Simulation summary

Ge-substituted Hf<sub>0.25</sub>Zr<sub>0.75</sub>O<sub>2</sub> with the tetragonal P42/nmc structure and an Ge cation fraction of 3.12%, σ = 0, single SQS configuration, Zr<sub>24</sub>Hf<sub>7</sub>GeO<sub>64</sub> | HSE06 on r2SCAN+rVV10 geometries (remark: the same calculation in r2SCAN+rVV10 missed its lab check) | energy above the polar orthorhombic phase (Pca2_1): 12.4 meV per formula unit
clean rutile TiO<sub>2</sub> (110) surface, ordered monolayer of the carboxylic acid C12H24O3 (R-COOH → RCOO* + H*, R = 11-hydroxyundecyl, H* on a surface anion), packing density 5.23 molecules/nm², 2 per supercell | BEEF-vdW on rev-vdW-DF2 geometries (remark: this kind of calculation missed its lab check; sensitive to the slab's thickness; such changes were mostly too negative; not every molecule is bonded to the surface; protons moved, so the layer isn't quite the equation's product) | coating-induced vacuum level shift without band bending: -2.41 eV
gaseous MoO2Cl(NEt2), name: chloro(diethylamido)dioxomolybdenum | binary-encounter-Bethe (BEB) theory on G0W0 levels//ωB97X-D3(BJ) (remark: not checked against measurements) | electron-impact ionization rate constant (Maxwellian EEDF, T<sub>e</sub> = 2 eV): 3.8e-16 m³/s | electron-impact ionization rate constant (Maxwellian EEDF, T<sub>e</sub> = 3 eV): 3.6e-15 m³/s | electron-impact ionization rate constant (Maxwellian EEDF, T<sub>e</sub> = 5 eV): 2.7e-14 m³/s | electron-impact ionization rate constant (Maxwellian EEDF, T<sub>e</sub> = 10 eV): 1.5e-13 m³/s
transition state for diffusion of H into the Si/Ti-terminated C54-TiSi2(131) surface, axes a < b < c, the most weakly bound atom of an adsorbed layer of 9.5 H atoms/nm² (7 per cell), with the others left on the surface, between its most stable site on the surface and that up to 2.15 Å deep | rev-vdW-DF2 | h_H above the clean-surface top atomic plane: -0.51 Å | nearest-neighbor H–Si distance: 1.70 Å | nearest-neighbor H–Ti distance: 1.85 Å | distance between H and its nearest H neighbour in the adsorbed layer: 2.91 Å | partial charge on H from Bader analysis: -0.61 e
amorphous Ga2O3, O atom (bonded to 3 Ga; 3.64 Å from the defect) at an O vacancy (charge +2; the missing O was bonded to 3 Ga; nearest metals Ga at 2.1 Å, Ga at 2.1 Å, Ga at 2.2 Å, Ga at 3.1 Å and Ga at 3.1 Å) | HSE06 on r2SCAN geometries (remark: such values missed their lab check; a learned potential made the glass) | NQCC C_Q for ¹⁷O: 5.42 MHz
TiH<sub>2</sub>F<sub>2</sub> + H<sub>2</sub> → TiH<sub>3</sub>F + HF (gas-phase protonolysis) | PW6B95-D3(BJ)//ωB97X-D3(BJ) (remark: the same calculation in ωB97M-V missed its lab check on transition metals' reaction enthalpies) | enthalpy change of the reaction at 298 K: 223.3 kJ mol⁻¹
alpha-Al2O3 (R-3c), Hf on Al's site next to Zn on Al's site, in its lowest form at each charge | DD-r2SCAN (remark: the supercell may bias an open shell's anisotropy; not checked against measurements) | rate of change of the formation energy with equibiaxial tensile strain in (001), charge +1, Fermi level at the top of the valence band: -366 meV/% | strain sensitivity of the defect formation energy under [100] uniaxial tensile stress, signed minimum over orientations (q = +1, Fermi level at VBM): -150 meV/% | max. dE_f/dε over orientations (uniaxial stress ∥ [100], tensile ε > 0, q = +1, E<sub>F</sub> = E<sub>VBM</sub>): -98 meV/%
a Ga vacancy with added H near the interface of SiO2 on the polar faces of GaN, 3.3 Å into the GaN from interface 1, the Ga face, (0001), of GaN against SiO2 | DFT-HSE06 (remark: one site in one model; shallow levels aren't counted; the defect moves or rebonds away from this site) | stable defect charge at E<sub>F</sub> − E<sub>V</sub> = 0, with E<sub>V</sub> that of GaN: 4 e | q(E<sub>F</sub> = E<sub>CBM</sub>), GaN: -2 e
tetragonal Ti<sub>2</sub>N (P4<sub>2</sub>/mnm, tetragonal), Sb at the Ti position, chemical-potential range limited by precipitation of the pure elements or by vacancies forming spontaneously, without other compounds as competing phases | RPBE on r2SCAN geometries (remark: not checked against measurements; may not be converged with the cell's size) | heat of solution of bulk antimony at the Ti-rich limit: 4.24 eV | heat of solution of bulk antimony at the N-rich limit: 2.46 eV
formation of NiCl* and Cl* from NiCl<sub>2</sub>* on the Ni/Si-terminated NiSi(111) slab with CH<sub>3</sub> preadsorbed at a surface density of 5.2 nm⁻², simulation cell of 1.16 nm² in the surface plane | optB88-vdW//rev-vdW-DF2 (remark: the same calculation in rev-vdW-DF2 missed its lab check on clean surfaces' barriers; the barrier may be too high, as the path starts above the reactants' lowest state; the layer rearranges into a higher form than its reference, and a lower one may exist) | reverse activation barrier from the separately adsorbed products: 0.76 eV | E<sub>a</sub>,app (from the gas-phase reactant): -2.57 eV | change in transition-state energy from the clean surface, with both energies relative to the gas: 1.25 eV
amorphous InZnO_x (In/Zn = 1/5), Zn atom (bonded to 4 O; 2.43 Å from the defect) at interstitial H (charge +1; as a hydroxyl; nearest metals Zn at 2.3 Å, Zn at 2.4 Å, In at 2.5 Å, In at 2.7 Å and Zn at 2.9 Å) | DFT-r2SCAN (remark: such values missed their lab check; a learned potential made the glass) | zinc-67 quadrupolar coupling C_Q: -17.3 MHz | η<sub>Q</sub>: 0.51
vacant Ge site near the interface between a SiO<sub>2</sub> layer and the underlying Si<sub>0.5</sub>Ge<sub>0.5</sub>(001) held at the in-plane lattice constant of Si, 3.3 Å deep in Si<sub>0.5</sub>Ge<sub>0.5</sub> from interface 2, site coordinated by 2 Ge and 2 Si | DFT-HSE06 (remark: one site in one model; one charge is only metastable; not converged with the cell's size; this method missed its lab check) | position of the vertical +1 → 0 level above the top of the valence band of Si<sub>0.5</sub>Ge<sub>0.5</sub>: -0.03 eV | reorganization energy in the final charge state, q = +1 → 0: 0.11 eV | configuration-coordinate difference ΔQ between the +1 and 0 charge states: 10.5 amu^½ Å
the reaction AlH3(N(CH3)3)* → AlH2(N(CH3)3)* + H* on Al/Ir-terminated IrAl(110) precovered with 9.8 F per nm², 1.02 nm² cell | harmonic transition-state theory on optB88-vdW//rev-vdW-DF2 (remark: the same calculation in rev-vdW-DF2 missed its lab check on clean surfaces' barriers; the layer has a lower arrangement that the search missed; the surface itself rearranges; counts from the reactant's rearranged layer; the top may be too high, as its layer is in a higher form than the reactant's; the search may have missed a lower arrangement of the layer; may include a further rebuilding of the surface; may be too fast, as any rise to the separated fragments isn't counted) | log10 of the reactive sticking probability at 300 °C, assuming no blocking by the layer: 0.0
AlSb (F-43m), recoiling Sb atom, bonded to 4 Al, 144-atom cell at 0 K, kicked along [0.32 -0.48 1], 26° from pointing at a bonded neighbour, on a line that passes 1.2 Å from the Al atom 2.4 Å ahead, one trajectory after a recoil of 14.3 eV | r2SCAN molecular dynamics | time of maximum potential energy: 224.2 fs | distance of the primary knock-on atom (PKA) from its initial position when the potential energy is highest: 3.56 Å | Al–Al distance of closest approach in the simulation cell: 2.61 Å | minimum Al–Sb pair separation r<sub>min</sub> attained in the simulation box: 2.11 Å | Sb–Sb distance of closest approach in the simulation cell: 2.54 Å
cubic MgZn<sub>7</sub>Se<sub>8</sub> (F-43m, cubic), Ag at the Mg position, alloy with an ordered atomic arrangement | r2SCAN with HSE06 band edges (remark: a further charge may be stable; this method missed its lab check) | highest thermodynamically stable charge state: 0.00 e | lowest stable net charge: -1 e
SiMe3(NMe2) adsorbed on fluorinated MgO(111), with 13.1 bridging F per nm², undissociated, 1.09 molecules/nm² | HSE06-D3//r2SCAN+rVV10 (remark: not checked against measurements) | adsorption energy E<sub>ads</sub> (negative = exothermic): -0.64 eV